| Formula | Symmetry | System | Method | Remark | Result |
|---|---|---|---|---|---|
| AuBa2N2 | No. 15 | - | r2SCAN | - | RMS atomic displacement (N, a axis, 298 K) 0.125 Å; square root of the b-axis mean-square displacement of N at 298 K 0.119 Å; square root of the c-axis mean-square displacement (MSD) of N at 298 K 0.117 Å |
| Li2MgBr4 | Cmmm | holes | r2SCAN + SOC | - | maximum power factor divided by relaxation time at room temperature 13 ×10¹⁰ W/(m K² s); maximum power factor divided by relaxation time at 600 K 30 ×10¹⁰ W/(m K² s); maximum power factor divided by relaxation time at 900 K 44 ×10¹⁰ W/(m K² s) |
| Bi3Mg2O14Sb3 | No. 166 | mobile electrons | HSE06 + SOC | - | maximum power factor divided by relaxation time at room temperature 7.4 ×10¹⁰ W/(m K² s); maximum power factor divided by relaxation time at 600 K 15 ×10¹⁰ W/(m K² s); maximum power factor divided by relaxation time at 900 K 21 ×10¹⁰ W/(m K² s) |
| Ba(OH)Br·2H2O | No. 129 | hole carriers | r2SCAN + SOC | - | thermopower S with 1e+18 carriers/cm³ at 600 K 795 uV/K; thermopower S with 1e+19 carriers/cm³ at 600 K 596 uV/K; thermopower S with 1e+20 carriers/cm³ at 600 K 399 uV/K; thermopower S with 1e+21 carriers/cm³ at 600 K 210 uV/K |
| Bi3RbS5 | No. 62 | - | r2SCAN+rVV10 | - | RMS atomic displacement (Rb, a axis, 298 K) 0.142 Å; square root of the b-axis mean-square displacement of Rb at 298 K 0.158 Å; square root of the c-axis mean-square displacement (MSD) of Rb at 298 K 0.237 Å; RMS atomic displacement (Bi, a axis, 298 K) 0.128 Å; square root of the b-axis mean-square displacement of Bi at 298 K 0.110 Å; square root of the c-axis mean-square displacement (MSD) of Bi at 298 K 0.122 Å |
| majindeite (Mg2Mo3O8) | - | hole carriers | r2SCAN+U + SOC | The holes are so heavy that they may hop rather than move in bands, which the calculation assumes | maximum power factor divided by relaxation time at room temperature 6.7 ×10¹⁰ W/(m K² s); maximum power factor divided by relaxation time at 600 K 5.2 ×10¹⁰ W/(m K² s); maximum power factor divided by relaxation time at 900 K 4.1 ×10¹⁰ W/(m K² s) |
| MgCd2ZnO4 | Imma | - | r2SCAN + SOC | The undoped crystal's own electrons and holes change the coefficient by 10 μV/K or more up to 10¹⁸ per cm³ at 900 K, and the second set's often at heavier doping and lower temperature too. Those values hang on the gap, and on giving electrons and holes the same relaxation time. r2SCAN usually makes a gap too narrow. HSE06 gives these bands a gap of 1.92 eV | intrinsic carrier concentration n_i at T = 600 K 4.5e+15 per cm³; intrinsic carrier concentration n_i at T = 900 K 2.2e+17 per cm³ |
| Li2O13Ti6 | No. 12 | T = 300 K | r2SCAN | - | 50% quantile of the κ_L-weighted phonon frequency distribution for a 100 nm grain size 92 cm⁻¹; 90% quantile of the κ_L-weighted phonon frequency distribution for a 100 nm grain size 303 cm⁻¹ |
| Sc3BO6 | Cmc21 | - | r2SCAN | - | RMS atomic displacement (O, a axis, 298 K) 0.071 Å; square root of the b-axis mean-square displacement of O at 298 K 0.072 Å; square root of the c-axis mean-square displacement (MSD) of O at 298 K 0.067 Å |
| AgBS2 | No. 122 | T = 600 K | r2SCAN | - | κ_L 1.5 W/(m K); isotopically pure lattice thermal conductivity 1.5 W/(m K); κ_L at 100 nm grain size 1.4 W/(m K); phononic thermal diffusivity 0.60 mm²/s; ρc_v 2.42 MJ/(m³ K); mode-heat-capacity-weighted average anharmonic linewidth as a percentage of frequency 6.3 |
| CNiO3 | No. 167 | T = 600 K | r2SCAN+U | - | ω at 50% κ_ph accumulation 118 cm⁻¹; ω at 90% κ_ph accumulation 259 cm⁻¹ |
| MnO6RhSr | No. 149 | T = 600 K | r2SCAN | - | ω at 50% κ_ph accumulation 75 cm⁻¹; ω at 90% κ_ph accumulation 293 cm⁻¹ |
| BaS4Y2 | No. 63 | - | r2SCAN+rVV10 | - | RMS atomic displacement (Ba, a axis, 298 K) 0.083 Å; square root of the b-axis mean-square displacement of Ba at 298 K 0.108 Å; square root of the c-axis mean-square displacement (MSD) of Ba at 298 K 0.109 Å; RMS atomic displacement (Y, a axis, 298 K) 0.082 Å; square root of the b-axis mean-square displacement of Y at 298 K 0.086 Å; square root of the c-axis mean-square displacement (MSD) of Y at 298 K 0.089 Å |
| Fe2O7Pt2 | No. 227 | - | r2SCAN+U | - | 1D u_rms(Fe) at 0 K 0.044 Å; 1D u_rms(Pt) at 0 K 0.023 Å; 1D u_rms(O) at 0 K 0.051 Å |
| Ca4IrO6 | R-3c | - | r2SCAN | - | dω_max/dP 4.7 cm-1/GPa; Grüneisen parameter of the highest-frequency mode 0.87; minimum mode Grüneisen parameter for frequencies at or above 50 cm-1 0.61; B 119 GPa |
| ORb6Te2 | No. 164 | - | r2SCAN+rVV10 | - | F_vib including zero-point energy at 50 K 15 meV atom⁻¹; F_vib including zero-point energy at 100 K 5 meV atom⁻¹; F_vib including zero-point energy at 200 K -30 meV atom⁻¹; F_vib including zero-point energy at 298 K -76 meV atom⁻¹; F_vib including zero-point energy at 600 K -263 meV atom⁻¹; F_vib including zero-point energy at 1000 K -571 meV atom⁻¹ |
| Na2Mg(SeO4)2·2H2O | P-1 | holes | r2SCAN + SOC | The holes are so heavy that they may hop rather than move in bands, which the calculation assumes | thermopower S with 1e+18 carriers/cm³ at 900 K 879 uV/K; thermopower S with 1e+19 carriers/cm³ at 900 K 681 uV/K; thermopower S with 1e+20 carriers/cm³ at 900 K 483 uV/K; thermopower S with 1e+21 carriers/cm³ at 900 K 286 uV/K |
| NTa | No. 109 | - | r2SCAN | - | max. polar LO freq. 579 cm⁻¹ |
| F4La2Te | No. 166 | - | r2SCAN | - | La phonon band center 126 cm⁻¹; Te phonon band center 100 cm⁻¹; F phonon band center 256 cm⁻¹ |
| AgPbTb | No. 186 | - | r2SCAN + SOC | The undoped crystal's own electrons and holes change the coefficient by 10 μV/K or more up to 10²⁰ per cm³ at 300 K, up to 10²⁰ at 600 K and up to 10²¹ at 900 K, and the second set's often at heavier doping and lower temperature too. Those values, of which some even have their sign reversed, hang on the overlap, and on giving electrons and holes the same relaxation time. r2SCAN can close a real gap. In the DFT code and without spin-orbit coupling, HSE06 gives these bands no gap | intrinsic carrier concentration n_i at room temperature 3.5e+20 per cm³; intrinsic carrier concentration n_i at T = 600 K 3.8e+20 per cm³; intrinsic carrier concentration n_i at T = 900 K 4.4e+20 per cm³ |
| GaP | No. 136 | - | r2SCAN | - | average on-site IFC (Ga) 167 N/m; average on-site IFC (P) 196 N/m |
| Au2F8Sn | No. 2 | mobile electrons | r2SCAN + SOC | - | thermopower S with 1e+18 carriers/cm³ at 600 K -805 uV/K; thermopower S with 1e+19 carriers/cm³ at 600 K -606 uV/K; thermopower S with 1e+20 carriers/cm³ at 600 K -408 uV/K; thermopower S with 1e+21 carriers/cm³ at 600 K -204 uV/K |
| BMg2N3Zn | No. 194 | - | r2SCAN | - | F_vib including zero-point energy at 50 K 86 meV atom⁻¹; F_vib including zero-point energy at 100 K 85 meV atom⁻¹; F_vib including zero-point energy at 200 K 78 meV atom⁻¹; F_vib including zero-point energy at 298 K 65 meV atom⁻¹; F_vib including zero-point energy at 600 K -9 meV atom⁻¹; F_vib including zero-point energy at 1000 K -159 meV atom⁻¹ |
| Be3Te4Zn | No. 215 | - | r2SCAN | - | elastic stiffness C11 92.0 GPa; elastic stiffness C12 39.2 GPa; elastic stiffness C44 45.5 GPa |